DFT results

compound; space group; case; functional; remark; result
Sm5Ir3 intermetallic; P4/ncc, tetragonal; -; DFT-r2SCAN; -; "density 11.12 g/cm³; energy above competing phases -31 meV/atom; states at Fermi level 0.66 per eV per atom"
Nb6PdGa intermetallic; Pm-3, cubic; -; DFT-r2SCAN; the magnetic order is undecided; net moment 0.21 μB per atom
Pd6CuSn2; P42/mnm; -; DFT-r2SCAN; -; "surface energy of the lowest termination of the easiest face 1.15 J/m²; work function of the lowest termination of the easiest face 4.68 eV"
Ge3F8; P2_1/c, monoclinic; -; r2SCAN+rVV10; -; bulk modulus 31 GPa
PdGa8Ge3Br32; C2/m, monoclinic; -; HSE06+D3; -; calculated band gap 2.00 eV
zirconium palladium antimonide (Zr2PdSb3); P-4m2, tetragonal; (001) slab; DFT (LDA); -; surface energy 0.97 J/m²
Hf2Co2Ga; Immm; -; DFT-r2SCAN; -; net moment 0.31 μB per atom
Ga2SnTe; I-42d; -; G0W0@r2SCAN (with r2SCAN's spin-orbit coupling added); -; "calculated least direct gap by G0W0 with spin-orbit coupling 0.48 eV; calculated excess of the least direct gap over the band gap by G0W0 with spin-orbit coupling 0.00 eV"
post-perovskite CaPtO3 (130); -; -; DFT-r2SCAN; -; ionization potential 4.27 eV
Ag12Zn11In12HfSe36; P1; -; r2SCAN+rVV10; -; volume 25.9 Å³ per atom
strontium aluminum germanide (Sr2Al3Ge); R-3m, rhombohedral; -; DFT-r2SCAN; -; net moment 0.00 μB per atom
Ru2Be2Ga intermetallic; I4/mmm, tetragonal; -; DFT-r2SCAN; -; volume 11.4 Å³ per atom
CuAlOTe; P4/nmm; -; DFT-HSE06; -; calculated band gap 0.00 eV
LiLaSe2; P21/c; -; DFT-r2SCAN; -; net moment 0.00 μB per atom
β-Ga2Se3; Cc; (010) surface, atoms: as cut; r2SCAN+rVV10; -; "semilocal ionisation energy 5.50 eV; semilocal electron affinity 3.87 eV"
palladium telluride (Pd4Te); Fdd2, orthorhombic; -; DFT-r2SCAN; -; volume 16.6 Å³ per atom